Simulation summary

Within r2SCAN meta-GGA, the Br₂Cl₄Cs₂Te(100) surface [I4/mmm, No. 139] (7.5-Å-thick slab) is found to have an ionization potential (IP) of 6.59 eV.

the Ag₂CaGeS₄(100) surface [I222, No. 23] (16.9-Å-thick slab) was studied in BEEF-vdW, where its theoretical lowest direct bandgap equals 0.658 eV.

the AlPb₂Zr₅(101) surface [I4/mcm, No. 140] (4.9-Å-thick slab) was studied in r2SCAN meta-GGA, where its mean NN distance equals 2.876 Å, its distance between the top and bottom atomic planes of the slab equals 3.578 Å and its min. internuclear distance equals 2.722 Å.

Within BEEF-vdW, the C₂Nb₂Zr(100) surface [Immm, No. 71] (6.4-Å-thick slab) is found to have a work function Φ of 3.61 eV.

Within r²SCAN+rVV10, Tl substituting for Sn (2-fold site) in Sn2InSbSe5 [P21] (1 in 8) is found to have a cell length a of 4.080 Å, a b lattice parameter of 13.21 Å, a lattice constant c of 9.396 Å, a mean distance between the dopant and its 2 nearest neighbours of 3.160 Å and a volume change per atom of 0.217 %.

Within DFT (PBEsol), the neutral point defect Asᵢ in AsCaMg₂P [P3m1, No. 156] (30-atom host supercell) (remark: doubtful) is found to have a net spin magnetisation per cell of 0.450 μ_B and a maximum local spin moment of 0.083 μ_B.

Ag₇HgPd₆ [C2, No. 5] was studied in DFT (PBEsol) (remark: doubtful: the cell and its end members may not have kept one structure), where its formation energy referenced to the Immm phases of Pd₃Ag₄ and Pd₃Hg₄ equals -6.330 meV atom⁻¹.

A neutral Nb-on-Ta antisite in HfTaNb [P3m1] (27-atom cell) was studied in rMS-RPBEl, where its density of states N(E) averaged over approximately E_F ± 0.4 eV equals 1.282 states/eV per atom.

Within DFT (PBEsol), Zn substituting for Ni (site 1 of 3) in MgNi2O4 [C2/m] (1 in 8) is found to have a degree of spin polarisation around E_F of 76.13 %, a net spin magnetisation per cell of 5.98 μ_B and a maximum local spin moment of 0.777 μ_B.

Ca₄Se₃ [R-3m, No. 166] was studied in DFT (PBEsol), where its density of states N(E) averaged over approximately E_F ± 0.2 eV equals 0.222 states/eV per atom.

Within r²SCAN+SOC, AgF₆Pt [R-3, No. 148] is found to have a density of states N(E) averaged over approximately E_F ± 0.4 eV of 0.667 states/eV per atom.

Within WC, the Cu₃Si(111) surface [Pm-3m, No. 221] (10.4-Å-thick slab) is found to have a theoretical VBM–CBM gap of 0.00 eV.

Mg4Sc3Ag [P4/mmm] was studied in r²SCAN+SOC, where its density of states N(E) averaged over approximately E_F ± 0.2 eV equals 0.853 states/eV per atom.

Within SevenNet-0 (machine-learned potential), AlCo₂Ta₂ [P4/mbm, No. 127] is found to have an average volume per atom of 14.5 Å^3/atom.

Within HISS, a sheet of Sc2O2ClBr [Pmm2] (3 layers) is found to have a conduction-band effective mass of 1.17 m_e.

Within MS1, the point defect Pb_{In} (site 1 of 2) in In₃O₂Y₉ [P-3m1, No. 164] (1 in every 6 substituted) is found to have a density of states N(E) averaged over approximately E_F ± 0.4 eV of 0.809 states/eV per atom.

Within HSE06 hybrid DFT, AlCa₂GaO₂Y₄ [I4/mmm, No. 139] is found to have a v_L (polycrystal) of 5.908 km/s, a v_t (polycrystal) of 3.614 km/s and a Debye temperature Θ_D from the average sound velocity of 430.3 K.

Within DFT-LDA, the CHf₂Sn(11-20) surface [R3m, No. 160] (4.9-Å-thick slab) is found to have a density of states N(E) averaged over approximately E_F ± 0.2 eV of 0.711 states/eV per atom.

Within SCAN0, the neutral point defect Se_{Ag} in AgF₅Se [Cc, No. 9] (28-atom host supercell) (remark: doubtful) is found to have a theoretical width of the largest electronic gap close to E_F of 3.796 eV.

A neutral F interstitial in PdF5 [C2/c] (36-atom cell) was studied in r2SCAN meta-GGA, where its density of states N(E) averaged over approximately E_F ± 0.4 eV equals 0.724 states/eV per atom.

Within HSEsol, the Ba₃Ga₂Ge₂(010) surface [Immm, No. 71] (5.0-Å-thick slab) (remark: doubtful: it includes the strain energy of another functional's geometry) is found to have a specific surface energy of 0.72 J/m2.

Within TASK, Bi₃S₂SbTe₄ [P1, No. 1] is found to have a theoretical width of the largest electronic gap close to E_F of 0.909 eV and a theoretical HOMO-LUMO gap of 0.909 eV.

Within DFT (PBEsol), a (10-10) thin film of MgNY₃ (~8 Å thick ({211} of the parent cubic lattice)) is found to have a cell length a of 6.814 Å, a b lattice parameter of 16.70 Å, a mean NN distance of 2.408 Å and a thickness excluding van der Waals radii of 7.654 Å.

The point defect Co_{Fe} in AsFeK [P4/nmm, No. 129] (1 in every 8 substituted) was studied in DFT (PBEsol) (remark: doubtful), where its net spin magnetisation per cell equals 0.034 μ_B and its maximum local spin moment equals 0.148 μ_B.